Computed values

crystal	symmetry	measured	theory	result
trigonal Na2BaCoV2O8	P-3, No. 147	-	r2SCAN+U	density 4.21 g/cm^3; E_hull (compound itself excluded from the hull) -36 meV per atom
Li3Ni2RuO6	C2	-	r2SCAN+U	density 5.21 g/cm^3; E_hull (compound itself excluded from the hull) 5 meV per atom
Ti3PtB4	Pmmm	-	DFT-PBE	shear elastic modulus 176.9 GPa; Young's modulus E 423 GPa
trigonal TlSc2O3Cl3	P-3m1, No. 164	-	r2SCAN+rVV10	formation enthalpy -2.5 eV/atom
monoclinic Na3Au(CO3)2	C2/m, No. 12	-	DFT-r2SCAN	formation enthalpy -1.5 eV/atom
tetragonal BaCrS2	P4/nmm, No. 129	-	DFT-r2SCAN	density 4.32 g/cm^3; E_hull (compound itself excluded from the hull) 15 meV per atom; cohesive energy of the solid 4.50 eV/atom; total DOS at the Fermi energy 0.10 per eV per atom
LiGaSi2O6 clinopyroxene	C2/c, No. 15	-	DFT-r2SCAN	density 3.74 g/cm^3; E_hull (compound itself excluded from the hull) 13 meV per atom; cohesive energy of the solid 5.79 eV/atom
tetragonal Rb3AuC4	I4/mmm, No. 139	-	DFT-r2SCAN	clamped-ion permittivity ε_∞ computed with the r2SCAN functional 2.70
MgFeCrO4	P4122	-	DFT-r2SCAN	atomic volume 10 Å3/atom
hexagonal Ho3NiPt2Sn3	P-62m, No. 189	-	DFT-PBE	density 11.39 g/cm^3; E_hull (compound itself excluded from the hull) -29 meV per atom; total DOS at the Fermi energy 0.32 per eV per atom
monoclinic (H2O2)(Cl2)2	C2, No. 5	-	PET-MAD, harmonic (on a structure that the potential relaxed and DFT didn't)	lowest zone-center optical phonon frequency (MLIP, imaginary shown as negative) 30 1/cm; MLIP highest zone-center phonon frequency without the non-analytical correction 3433 1/cm; lowest phonon frequency at cell-doubling wavevectors from a machine-learning potential (negative if imaginary) -59 1/cm; most negative phonon frequency (MLIP, 0 if no imaginary modes) -59 1/cm; phonon ω_max (MLIP) 3496 1/cm
tetragonal bismuth oxybromide	P4/nmm, No. 129	density = 8.082 g/cm³ (tetragonal, E0_1 type)	r2SCAN+rVV10	density 8.08 g/cm^3; E_hull (compound itself excluded from the hull) -90 meV per atom; cohesive energy of the solid 3.59 eV/atom